DFT results

r²SCAN predicts that K2TaNbO6 in Cm (+2% uniaxial strain along [001]) (remark: doubtful) has an electron effective mass m* of 0.62 m_0.
r²SCAN predicts that K6Fe2O5 in Cm (+1.6% uniaxial strain along [001]) has an electron effective mass m* of 0.93 m_0.
DFT-LDA predicts that Sc2Si4O11 in P-1 (at 3 GPa) has an electron effective mass m* of 1.42 m_0.
SCAN predicts that Na2InH5 in P4/mmm has an electron effective mass m* of 0.38 m_0.
HLE16 predicts that Ba2BiTaO6 in C2/m (+3% biaxial strain in the (010) plane) (remark: doubtful) has an electron effective mass m* of 0.63 m_0.
DFT-LDA predicts that C50H56F4N4S2 in P-1 (remark: doubtful) has an electron effective mass m* of 1.79 m_0.
r2SCAN+rVV10 predicts that Al2YLaO6 in Imm2 has an electron effective mass m* of 0.75 m_0.
HSE predicts that AlIn5P6 in Pm (+1.5% biaxial strain in the (010) plane) has an electron effective mass m* of 0.10 m_0.
r2SCAN+D3(BJ)-ATM gives C3H6Cl6Si3 in P-1 (at 0.5 GPa) (remark: doubtful) an electron effective mass m* of 2.61 m_0.
GGA-PBEsol gives AlGaBP3 in Imm2 an electron effective mass m* of 0.34 m_0.
r2SCAN+D3(BJ) gives AgGaP2Se6 in P-31c an electron effective mass m* of 0.22 m_0.
r2SCAN+D3(BJ) gives C6F4I2 in P21/c an electron effective mass m* of 0.78 m_0.
r2SCAN+rVV10 predicts that CdMg2Br6 in C2/m has an electron effective mass m* of 0.40 m_0.
N12 predicts that Sn2SiGeO8 in Pmma has an electron effective mass m* of 0.26 m_0.
r²SCAN gives ilmenite-type SnCaO3 an electron effective mass m* of 0.38 m_0.
HSE06+D3(BJ) gives Se in C2221 (-3% uniaxial strain along [010]) an electron effective mass m* of 0.80 m_0.
OFR2 gives LiH3NBr in P21 an electron effective mass m* of 0.44 m_0.
r²SCAN predicts that Mg2SrP2O8 in P-3 has an electron effective mass m* of 0.51 m_0.
rVV10 gives C4Br4S3 in P-1 (-0.75% biaxial strain in the (010) plane) (remark: doubtful) an electron effective mass m* of 1.38 m_0.
WC predicts that Sn3TiS7Se in R3m (+2% uniaxial strain along [0001]) has an electron effective mass m* of 0.63 m_0.
rVV10 gives CAl4F6O in R3m (remark: doubtful) an electron effective mass m* of 2.59 m_0.
GGA-PBEsol predicts that BeCd3Te4 in R3m has an electron effective mass m* of 0.09 m_0.
DFT-LDA predicts that HgI in I4/mmm (at 1 GPa) has an electron effective mass m* of 0.18 m_0.
DFT-LDA predicts that C10H2F4O2Se in P-1 has an electron effective mass m* of 1.11 m_0.